Computed values

Hf-O bond breaking by H2O2(aq), without O-O scission, in HfO2 modeled as a Hf(OH)3-OHf(OH)3 cluster, 1 M etchant, 3 more waters treated explicitly, bond from the metal to the incoming group forms first
functional: PBE0-D3(BJ)/SMD//B3LYP-D4
remark: this method missed its lab check; includes the metal's uptake of water; the metal may hold too few waters; forms with a further bridge, which can be much lower, were left out
Gibbs free energy of the product complex relative to the separated reactants at 25 °C: -66.4 kJ/mol

amorphous mixed oxide of indium, gallium and zinc in the atomic proportions 1:1:2, O atom (neighbours Ga at 1.93 Å (which has 3 O), Zn at 1.96 Å (4 O), In at 2.13 Å (5 O), Zn at 2.25 Å (5 O); 3.06 Å from the defect) at an O vacancy (charge 0; the missing O was bonded to 2 Ga and 1 Zn; nearest metals Ga at 1.5 Å, Ga at 1.7 Å, Zn at 2.0 Å, Zn at 3.5 Å and Ga at 3.6 Å), 1 eV broadening applied, energy calibrant: measured ZnO peak
functional: r²SCAN with half a core hole
remark: not checked against measurements; a learned potential made the glass
absolute height of the 1st of 3 peaks in the oxygen K-edge absorption spectrum: 0.83 Mb
absolute height of the 2nd of 3 peaks in the oxygen K-edge absorption spectrum: 1.16 Mb
peak absorption cross section σ_peak at the oxygen K edge (3rd peak out of 3): 0.58 Mb

theta-Al2O3 [C2/m, No. 12], Hf-for-Al substitution, Al site, CN = 6 (O), d_avg = 1.93 Å, M = 1 μB (q = 0), 0 μB (q = -1)
functional: r2SCAN meta-GGA
remark: such barriers missed their lab check, and real ones can be far lower
classical electron trapping barrier from configuration-coordinate potential energy curves, defect charge 0 before capture: 0.18 eV
ΔEb for e⁻ capture (Marcus), initial charge state 0: 0.17 eV
classical hole-capture energy barrier from the crossing of the configuration-coordinate curves, initial charge -1: 2.13 eV
Marcus barrier for hole capture in charge state -1: 1.98 eV

rutile TiO2, Ru-for-Ti substitution, total spin moment of 3 μB in the +1 charge state and 2 μB in the 0 charge state, with a metastable structure in the +1 charge state
functional: r2SCAN meta-GGA
remark: depends on the cell's size; this method missed its lab check
donor level (+/0) above Ev: 1.15 eV
donor level (+/0) below Ec: 1.07 eV

regular Si-O bond near the interface of HfO2 on Si(001), 0.4 Å into the Si from interface 1, the upper (001) face of Si against HfO2, total charge 0, reaction: among the atoms of Si-O + HF, a step that breaks Si-O, Hf-O, O-Hf, O-H, Hf-F, Hf-O, O-Hf, Hf-O and Hf-F and forms Si-F, O-H, O-Hf, O-Hf, Hf-O, Hf-O and O-Hf
functional: r2SCAN meta-GGA
remark: one path at one site in one model; a more direct path may be much lower; may include a change elsewhere in the stack; only H's modes are counted, with one too many at the saddle; not checked against measurements
zero-point energy contribution to the forward reaction barrier for hydrogen (¹H): -0.067 eV
zero-point correction to the forward migration or reaction barrier for ²H: -0.047 eV
zero-point vibrational energy correction to the reverse activation barrier, ordinary hydrogen (¹H): -0.082 eV
change in reverse barrier height due to zero-point energy, D case: -0.058 eV
ZPE correction to the reaction energy (H): 0.016 eV
change in reaction energy due to zero-point energy, deuterated: 0.011 eV

β-Ga2O3 [C2/m, No. 12], complex formed by a C-for-O substitution and an O monovacancy, 3-fold Ga-coordinated O site (mean distance 1.91 Å) and 4-fold Ga-coordinated O site (mean distance 2.01 Å), total magnetic moment 1 μB for q = +1 and 0 μB for q = 0, metastable configuration for q = +1
functional: r2SCAN meta-GGA
remark: one charge is never the lowest (negative U); such barriers missed their lab check, and real ones can be far lower
classical electron trapping barrier from configuration-coordinate potential energy curves, defect charge +1 before capture: 0.01 eV
ΔEb for e⁻ capture (Marcus), initial charge state +1: 0.02 eV

F on O's site in amorphous In-Ga-Zn oxide (In:Ga:Zn = 5:1:6), at an O site originally bonded to Zn at 1.94 Å, Zn at 1.97 Å, Zn at 2.03 Å, In at 2.10 Å
functional: HSE06 hybrid DFT
remark: a learned potential made the glass; not checked against measurements; one site in one model
Fermi level, counted upwards from the conduction band minimum, at which the ion takes two electrons and parts into a neutral O vacancy and a distant ion (charge +1): 1.06 eV

gas-phase ion-pair formation e⁻ + AsMe2(OiPr) → AsMe2⁻ + OiPr⁺ (rearranged) + e⁻
functional: B2GP-PLYP-D3(BJ)//ωB97X-D3(BJ)
remark: not checked against measurements
0 K thermochemical threshold energy: 8.16 eV

m-phase HfO2 (P21/c) containing magnesium at 6.25% and niobium at 12.5% of all cations, zero pressure, one Hf26Nb4Mg2O64 SQS
functional: r²SCAN+rVV10
remark: not checked against measurements
minimum pseudocubic lattice parameter: 5.063 Å
median of the three pseudocubic lattice parameters: 5.162 Å
longest pseudocubic lattice constant: 5.240 Å

transition state in the aqueous cleavage of the Ge-H bond of GeH2(SiH3)-H (a cluster model of SiGe) by F⁻ with NH4⁺, 3 further explicit waters, etchant at 1 mol/L, its parts already together, direct path with no adduct; at this point: Ge-F forms, Ge-H breaks and H transfer
functional: ωB97M-V/SMD//B3LYP-D4
Wiberg bond index of the Ge–H bond to the leaving group: 0.28
IAO charge on the central Ge atom: 0.56 e
partial charge on the leaving hydrogen from intrinsic atomic orbital analysis: -0.22 e
forming-bond Ge–F Wiberg index: 0.38

Al7BN8 [Cm, No. 8], Ir-for-Al substitution, ordered compound, not a random alloy, Wyckoff site 4b, 4 × N at d_avg = 1.90 Å
functional: DD-RSH-CAM
remark: a charge may not be stable
maximum stable charge state, q_max: 4 e

the gas-phase protolysis Rh(CH2CHCHCH2)Cp + CH3OH → Rh(CH2CHCHCH2)(CH3O) + CpH
functional: r²SCAN-D4//ωB97X-D3(BJ)
remark: the same calculation in ωB97M-V missed its lab check on activation energies; the saddle lies below the separated products
enthalpy barrier at 298 K with respect to the free reactants on the singlet potential energy surface: 102.9 kJ/mol

monoclinic HfO2, complex formed by an Y-for-Hf substitution and an Y-for-Hf substitution, charge -1, spin 1/2, about C1 symmetry, nucleus: Y with 7 O at 2.17 to 2.34 Å, part of the defect, 2.33 Å from the atom with the most spin
functional: HSE06 hybrid DFT
remark: a lower, rearranged state exists
net spin within the atom's Voronoi cell: -0.005 electrons
local s-channel spin population (PAW-sphere projection): -0.001 electrons
Np↑ − Np↓ in the atom's PAW sphere: -0.004 electrons
d-projected spin magnetization within the atom's PAW sphere: -0.007 electrons

InGaZnO4 [P2/m], Al on Zn's site next to a vacancy of Ga, with its cations ordered, net spin 1 μB at charge -1 and 0 μB at charge -2
functional: DD-r²SCAN + one-dimensional multiphonon theory with HSE06 coupling
remark: one charge is never the lowest (negative U); the same atoms are lower as another defect; from an extrapolated curve; such values missed their lab check badly, and real capture can be far faster
hole capture cross section by direct multiphonon emission at 300 K for the defect in charge state -2: 8.8e-17 cm²

β-phase Si3N4 (0001) surface with areal densities of 6.0 NH2/nm² and 6.0 NH/nm², band of the C-C stretch of CH3 bonded to C (mixed with the rock of CH3 bonded to C; the higher in wavenumber of 2 such; 2 modes per cell) at the reacting site after the step N-H* + Hf(NEtMe)4 → N-Hf(NEtMe)3* + HNEtMe, A_cell = 1.5 nm²
functional: GGA-PBEsol
remark: the product may have lower forms
average length of the stretching bonds: 1.528 Å

Si2N2O [Cmc21], Al on Si's site next to Al on Si's site, in its lowest form at each charge
functional: HSEsol
remark: not checked against measurements
acceptor level (0/-) above Ev: 0.67 eV
pressure dependence of the (0/-1) level above EV, d(ET − EV)/dP: 12 meV/GPa
d(EC − ET)/dp, 0/-1 level: 47 meV/GPa

the second transition state in the aqueous cleavage of the Si-O bond of Si(NH2)2(OH)-OSiH3 (a cluster model of silicon oxynitride) by H3PO4 with H3O⁺, 3 further explicit waters, etchant at 1 mol/L, its parts already together, associative path; at this point: H transfer
functional: B3LYP-D4/C-PCM
d(Si–O) for the bond to the leaving group: 1.650 Å
imaginary frequency (absolute value): 464 cm-1

HF + Ge(OH)(OGeOH) → GeF(OH) + Ge(OH)2 (in water), 1 M in pure H2O, no dissociation, no explicit solvent waters
functional: PBE0-D3(BJ)/SMD//B3LYP-D4
remark: checked against only a few measurements; the continuum hydrates HF too weakly
ΔG at 25 °C: -36.1 kJ/mol

wurtzite AlN, complex formed by a Li-for-Al substitution and a Zn-for-Al substitution, charge 0, spin 3/2, about Cs symmetry, nucleus: Al with 4 N at 1.87 to 1.89 Å, 1.89 Å from the atom with the most spin, mean of 2 alike, the lower in isotropic coupling's size of 2 such
functional: PBEsol on HSE06 geometries
²⁷Al nuclear quadrupole coupling constant (NQCC): 3.10 MHz
net spin within the atom's Voronoi cell: 0.001 electrons

Os [P6_3/mmc, No. 194], substitutional Ga
functional: PBEsol on r²SCAN geometries
remark: not checked against measurements
E_sol(Ga) vs. bulk Ga: 0.85 eV

amorphous InZnO_x (In/Zn = 1/5), 12 non-hydroxyl O atoms (those within 4 Å of the defect) at interstitial H (charge +1; as a hydroxyl; nearest metals Zn at 2.3 Å, Zn at 2.4 Å, Zn at 2.5 Å, Zn at 2.6 Å and Zn at 3.1 Å)
functional: r2SCAN meta-GGA
remark: not checked against measurements; a learned potential made the glass; without the cell's charged background, about 0.2 eV higher per unit of positive charge
initial-state contribution to the mean oxygen 1s binding-energy shift from the same atoms in the absence of the defect: 0.08 eV

monoclinic ZrO2 [P21/c], Te on O's site, charge -1, spin 1/2, on the O site with 3 Zr at a mean 2.09 Å, about C1 symmetry, nucleus: O with 4 Zr at 2.11 to 2.28 Å, 2.11 Å from the atom with the most spin
functional: r²SCAN on HSE06 geometries
e²qQ/h for ¹⁷O: -0.49 MHz
net spin within the atom's Voronoi cell: 0.065 electrons

amorphous InGaO_x (In/Ga = 2/1), O atom (neighbours Ga at 1.91 Å (which has 5 O), In at 2.00 Å (5 O), In at 2.11 Å (6 O); 2.51 Å from the defect) at interstitial H (charge -1; as H on metal; nearest metals In at 1.8 Å, In at 1.9 Å, In at 2.9 Å, In at 3.0 Å and Ga at 3.7 Å)
functional: r2SCAN meta-GGA
remark: not checked against measurements; a learned potential made the glass; usually not the lowest form at this charge; without the cell's charged background, about 0.2 eV higher per unit of positive charge; with the core hole its sign may differ
initial-state oxygen 1s core-electron binding energy minus its mean value in the film without defects: -0.79 eV
change in the atom's initial-state O 1s binding energy on introducing the defect: -0.76 eV

product-side complex in the gas-phase protolytic ligand exchange TaHF4 + H2 → TaH2F3 + HF, singlet spin state
functional: PW6B95-D3(BJ)//ωB97X-D3(BJ)
remark: not checked against measurements
ΔH(298 K) relative to separated reactants: 147.3 kJ/mol